First-principles data

Calculations on Al3GaO6 (Cm) with PET-OMAD-S (machine-learned potential) yield an E_mix (ref. Ga2O3 and Al2O3, both C2/m) of 15.86 meV per atom. Calculations on monoclinic AlGaO3 with HSEsol (remark: doubtful: it includes the strain energy of another functional's geometry) yield an E_mix (ref. Ga2O3 and Al2O3, both C2/m) of 21.91 meV per atom.